BEEF-vdW on rescaled rev-vdW-DF2 geometries gives Ti substituting for one Si atom at a depth of 4.4 Å in Co/Si-terminated CoSi(100) (remark: the same calculation in rev-vdW-DF2 missed its lab check on pure metals; the clean slab may be magnetic) a substitutional formation energy E_form (Ti supplied by solid titanium, Si removed to solid silicon) of 0.19 eV. r²SCAN-D4//ωB97X-D3(BJ) predicts that the gas-phase dissociative ionization e⁻ + ZrCl(OMe) → ZrCl + OCH3⁺ (rearranged) + 2 e⁻ (remark: not checked against measurements; a ground state's spin is unsure) has an Eth (thermochemical, 0 K) of 12.43 eV. LDA on r²SCAN+rVV10 geometries predicts that a shorted capacitor of wurtzite Al0.67Sc0.33N (0001) on Pt(111) and under Ti-ended TiN(111) (8 cation planes thick, ordered alloy with zigzag chains of the rarer cation, fcc Pt and rock-salt TiN strained to fit the film, abrupt single-domain model, polarized away from the top interface) (remark: not checked against measurements; the top electrode is strained by up to 5.6%) has an out-of-plane electric field Ez inside the film (negative if antiparallel to P) of 7.8 MV/cm. r²SCAN+rVV10//rev-vdW-DF2 predicts that CHCHCHCHCHC adsorbed on Si-terminated tetragonal MoSi2(112) (remark: the same calculation in rev-vdW-DF2 missed its lab check) has a formation energy (reference species: CH4(g), H2(g)) of 7.23 eV. RPBE gives an N(Si)2 dangling-bond defect near the Si(001)/Si2N2O interface (4.6 Å into the amorphous Si2N2O from interface 1, total charge 0, reaction: N-H + H′2 → N-H′ + HH′) (remark: one path at one site in one model; not checked against measurements) an energy of the reaction's starting structure, taking the isolated uncharged passivated site plus H2 in vacuum as zero of 0.88 eV and an energy of the final state with respect to the neutral passivated site alone and a free H2 molecule of 0.88 eV. HSE06 on r²SCAN geometries gives a Ga atom (neighbours O at 1.85, 1.85 and 1.89 Å; nearest metal Ga at 2.96 Å; 1.71 Å from the defect) with the most spin in its sphere at an O vacancy (charge +1; the missing O was bonded to 1 In and 2 Ga; nearest metals Ga at 1.7 Å, Ga at 2.2 Å, In at 2.5 Å, Ga at 3.1 Å and Ga at 3.4 Å) in amorphous phase of In-Ga-Zn-O with 1:4:1 cation stoichiometry (remark: a learned potential made the glass; this form is never the stable one in HSE06) a spin-up minus spin-down s-electron count in the atomic PAW sphere of 0.134 electrons, a p-orbital spin population in the atom's PAW sphere of 0.119 electrons and a net spin of d character in the atom's projector augmented-wave sphere of 0.011 electrons. scalar-relativistic PBE0 gives the Ru + Pb system (two neutral atoms in free space) (lowest state found, referenced to the free atoms) (remark: not checked against measurements; lacks spin-orbit coupling, which matters here) an interaction energy at a separation of 1.8 Å of 7.919 eV, an interaction energy at a separation of 2 Å of 1.382 eV, an interaction energy at a separation of 2.2 Å of -1.233 eV and an interaction energy at a separation of 2.4 Å of -2.086 eV. HSE06-D3(BJ)//r²SCAN+rVV10 predicts that the reaction Al(OCH3)* + F* + CH3OH(g) → Al(OCH3)2* + HF(g) at a top Al atom (originally bonded to 4 F and 2 O) on amorphous-phase AlOF (after surface restructuring, in a cell of 1.39 nm²) (remark: not checked against measurements; one site of one small amorphous model) has an energy of reaction for ligand uptake of 0.09 eV. ωB97X-D3(BJ) predicts that gaseous IrF2(OH)⁻ (doublet, anion of: difluoro(hydroxo)iridium) has a net Hirshfeld charge on the Ir atom of 0.03 e, a minimum Hirshfeld charge on a single F atom of -0.37 e, a maximum Hirshfeld atomic charge q_max(F) of -0.36 e, a sum of Hirshfeld atomic charges over the OH ligand of -0.30 e, a Hirshfeld atomic spin population of iridium of 0.88 and a min. Hirshfeld spin on one F atom of 0.06. ωB97M-V//ωB97X-D3(BJ) predicts that the gas-phase dissociative ionization e⁻ + InMe(AsH3) → In(AsH3) + CH3⁺ + 2 e⁻ (remark: not checked against measurements) has an Eth (thermochemical, 0 K) of 12.10 eV. r²SCAN+rVV10 predicts that the ligand transfer F* + HCOOH → HCOO* + HF, which hands HCOO to a top Hf atom (originally bonded to 5 F and 1 O) on amorphous HfO2 with 6.7 F/nm² (cell area 1.19 nm²) (remark: one patch of a glass that a learned potential made; the surface is metastable, as it has a lower form) has a r(O-Hf) at the TS, bond formed of 2.19 angstrom, a r(H-F) at the TS, bond formed of 1.04 angstrom, an interatomic H-O distance in the activated complex (bond cleaved by the reaction) of 1.37 angstrom, a F–Hf distance at the saddle point, shorter of two bonds broken by the reaction of 2.33 angstrom, a r‡(F-Hf), longer of two cleaved bonds of 3.05 angstrom and a lower bound for the TS imaginary mode (magnitude) of 118 cm⁻¹. scalar-relativistic MP2 predicts that the Y + Ag system (two neutral atoms in free space) (lowest state found, referenced to the free atoms) (remark: not checked against measurements) has an interaction energy at a separation of 0.8 Å of 547.0 eV, an interaction energy at a separation of 0.9 Å of 327.7 eV, an interaction energy at a separation of 1 Å of 201.0 eV, an interaction energy at a separation of 1.1 Å of 126.5 eV, an interaction energy at a separation of 1.2 Å of 81.03 eV and an interaction energy at a separation of 1.3 Å of 52.29 eV. a collision-limit estimate on PBE0-D3(BJ) predicts that the gas-phase reaction Cu(nacnac)(CO) → Cu(nacnac) + CO (nacnac: N,N'-dimethyl-2,4-pentanediiminato) (remark: not checked against measurements) has an upper-limit estimate of log10(k∞ / s⁻¹) at T = 200 °C of 2.3, an upper-limit estimate of log10(k∞ / s⁻¹) at T = 300 °C of 5.1 and an upper-limit estimate of log10(k∞ / s⁻¹) at T = 400 °C of 7.0. HSE predicts that Mg replacing Ti (MgTi) in anatase (titanium(IV) oxide) (charge-state-specific ground-state geometry) (remark: not checked against measurements) has a charge-state -2 relaxation volume, Fermi level pinned to the valence band edge of 3.6 Å^3, a V_rel (q = -2, EF = CBM) of 4.1 Å^3, a strain derivative of the defect formation energy, dE_f/dε, for biaxial tension in the (001) plane, q = -2, EF at the VBM of -159 meV/% and a strain derivative of the defect formation energy under uniaxial tension along [100], charge state -2, Fermi level at the VBM of -63 meV/%. HSE gives substitutional Sn on the Se site in a freestanding puckered SnSe monolayer (remark: one charge is never the lowest in HSE06 (negative U); such values missed their lab check) a (+/0) charge transition level above the VBM of 0.34 eV, a (+/0) charge transition level below the CBM of 1.26 eV and an ε(+1/0) vs. vacuum of -4.44 eV. r²SCAN predicts that Pt on Mo's site in Mo3Si (space group Pm-3n) (remark: not checked against measurements) has a formation energy above that of the most favorable Pt site, at the Mo-rich extreme where the formation energy of a native defect falls to zero of 2.92 eV, a formation energy above that of the most favorable Pt site, at the Si-rich extreme where the formation energy of a native defect falls to zero of 0.00 eV and a defect formation energy relative to the lowest-energy Pt site, with chemical potentials halfway between their extremes of 0.97 eV. r²SCAN predicts that an In atom (bonded to 6 O; 3.03 Å from the defect) at interstitial H (charge +1; as a hydroxyl; nearest metals In at 2.6 Å, In at 2.7 Å, In at 2.7 Å, Ga at 2.9 Å and In at 3.0 Å) in amorphous phase of In-Ga-Zn-O with 10:1:1 cation stoichiometry (remark: not checked against measurements; a learned potential made the glass; without the cell's charged background, about 0.2 eV higher per unit of positive charge; with the core hole its sign may differ) has an initial-state contribution to the In 1s binding energy shift from the average over In atoms in the defect-free film of -0.13 eV and a defect-induced initial-state shift in the In 1s binding energy of the same atom of 0.42 eV. harmonic free energies on rev-vdW-DF2 gives NiAl(100)-Al surface carrying an atomic H adlayer (A = 1.0 nm²) (remark: not checked against measurements; rough, and ignores reactions) a coverage in equilibrium with 10 Pa of H2 at 200 °C of 1.0 per nm², a coverage in equilibrium with 10 Pa of H2 at 300 °C of 0.0 per nm² and a coverage in equilibrium with 10 Pa of H2 at 400 °C of 0.0 per nm². rev-vdW-DF2 predicts that Ti(CH3C(CH2)CH3)I3* → TiI3* + CH3C(CH2)CH3* on the Al-terminated Al3Ti(110) surface (remark: the saddle has no imaginary mode on a rigid slab) has a Ti-C bond length in the transition state (breaking bond) of 4.32 angstrom, a net Bader charge on the adsorbate in the activated complex of -2.13 e and a ΔE_ZPE‡ for the forward reaction of -0.02 eV. RPBE//rev-vdW-DF2 gives an adlayer of SiCl on Si-terminated PtSi(011) (axes b < a < c) (A = 1.58 nm²) (remark: not checked against measurements; the surface itself rearranges; at best metastable in rev-vdW-DF2) a mean energy of formation per adspecies at a surface density of 10.1 nm⁻², relative to SiH4(g), HCl(g) and H2(g) of -0.28 eV. harmonic transition-state theory on RPBE//rev-vdW-DF2 gives the reaction Cu(cod)* → Cu(cyclo[CCH2CH2CHCHCH2CH2CH])* + H* on Al-terminated θ-CuAl2(001) (cod: 1,5-cyclooctadiene) a log10(k1/s⁻¹), forward step, T = 200 °C of 1.9, a log10(k1/s⁻¹), forward step, T = 300 °C of 4.0 and a log10(k1/s⁻¹), forward step, T = 400 °C of 5.4. RPBE//rev-vdW-DF2 gives the reaction RuH2(PF3)4(g) → Ru(s) + 4 PF3(g) + H2(g) (remark: this method missed its lab check, putting depositions too far uphill) a reaction energy (electronic) of 1.66 eV, a ΔG at 200 °C with each gas at 1 bar of -1.51 eV, a ΔG at 300 °C with each gas at 1 bar of -2.10 eV and a ΔG at 400 °C with each gas at 1 bar of -2.69 eV. binary-encounter-Bethe (BEB) theory on Hartree-Fock orbitals with an ωB97M-V threshold gives gaseous SbCl (name: antimony monochloride) (remark: not checked against measurements) a total electron-impact ionization cross section at 70 eV of 8.09 Å², a total electron-impact ionization cross section at 100 eV of 7.42 Å², a total electron-impact ionization cross section at 200 eV of 5.41 Å², a total electron-impact ionization cross section at 500 eV of 2.97 Å² and a total electron-impact ionization cross section at 1000 eV of 1.75 Å². r²SCAN gives Nb at an interstitial site (Nb_{i}) in diamond cubic elemental silicon (space group Fd-3m) (M_tot = 1 μ_B at q = 0, M_tot = 0 μ_B at q = -1) (remark: such values missed their lab check) a structural relaxation energy of the q = 0 state from the atomic positions of the q = -1 state of 0.06 eV, an electron–phonon coupling strength (Huang–Rhys factor) in charge state 0, from the geometry of charge state -1 of 2.6, an effective phonon energy at charge 0, 0/-1 configuration coordinate of 25 meV, a structural relaxation energy of the q = -1 state from the atomic positions of the q = 0 state of 0.06 eV, an electron–phonon coupling strength (Huang–Rhys factor) in charge state -1, from the geometry of charge state 0 of 2.3 and an effective phonon energy at charge -1, 0/-1 configuration coordinate of 26 meV. ωB97M-V/SMD//B3LYP-D4 gives the first transition state in the aqueous cleavage of the Si-O bond of Si(OH)3-OSi(OH)3 (a cluster model of SiO2) by HO2⁻ (keeping its O-O bond) (3 further explicit waters, etchant at 1 mol/L, associative path; at this point: Si-O forms and H transfer) a WBI(Si–O_leaving) of 0.68, an IAO atomic charge at the Si centre of 1.91 e, an IAO charge q(O) of the leaving atom of -1.02 e and a Si-O Wiberg bond order (forming bond) of 0.21. optB88-vdW//rev-vdW-DF2 gives AlBr(N(CH3)2)3 adsorbed on the Al termination of γ-TiAl(110) (remark: the same calculation in rev-vdW-DF2 missed its lab check) a ΔE_form, energy zero set by solid Al and HBr, CH4, NH3 and H2 gases of 0.29 eV. ωB97M-V//ωB97X-D3(BJ) predicts that the reaction ZrOBr2⁺(g) → ZrOBr(g) + Br⁺(g) (remark: not checked against measurements) has a ΔE_diss(0 K) of 6.01 eV. r²SCAN gives Ge-doped monoclinic ZrO2 (P21/c) with 6.25% of cation sites substituted (lattice-matched to the polar phase's (111) plane under -2% biaxial strain, own minimum-energy orientation, cation disorder from a single Zr30Ge2O64 SQS) (remark: not checked against measurements; the monoclinic phase is strongly distorted) a calculated VBM–CBM gap (counting any defect levels) of 4.5 eV. r²SCAN gives c-Si (Fd-3m) containing 1.5×10²¹ Te atoms per cm³ on lattice sites (3.12 at.%) (neutral dopants on a regular lattice, r2SCAN cell of the dopant-free crystal, SOC off) (remark: the same calculation in HSE06 missed its lab check) an optical mass for the same number of electrons added to the frozen bands of the undoped host of 0.372 m₀ and an unscreened intraband plasma energy ħω_p of the dopant-free host with the Fermi level rigidly shifted to the same electron density of 3.39 eV. r²SCAN+rVV10 gives the reaction N-H* + HfCp(OMe)3 → N-Hf(C5H5)(OMe)2* + MeOH (HfCp(OMe)3 = (cyclopentadienyl)trimethoxohafnium) on amorphous Si3N4, surface groups: 4.3 NH2/nm² + 4.3 NH/nm² (supercell area of 1.16 nm²) (remark: its edge-sharing tetrahedra may be unusually reactive; one patch of a glass that a learned potential made; the slab has a lower form) a r(Hf–N) for the bond formed, product structure of 2.08 angstrom. optB88-vdW on rev-vdW-DF2 geometries predicts that an ordered monolayer of the phosphonic acid C4H11O3P (R-PO(OH)2 → RPO3H* + ½ H2, R = butyl) on clean Ta(110) (surface density 3.72 molecules per nm², 2 in each cell) (remark: not checked against measurements; noisy by about 0.05 eV) has a φ (uncoated substrate) of 4.98 eV. transition-state theory on rev-vdW-DF2//r²SCAN+rVV10 predicts that MoOF4 adsorbed on a full inhibitor layer of (dimethylamino)trimethylsilane (bound by SiMe3(NMe2) → SiC5H14N* + ½ H2; 2.0 per nm²), less one molecule per cell, on clean Mo(110) (1.54 nm² surface unit cell, gas-phase pressure of 10 Pa) (remark: not checked against measurements; its electronic state is in doubt; with estimated vibrations) has a common logarithm of the fraction of sites occupied by the intact molecule at equilibrium at 400 °C, disregarding reactions of 0.0.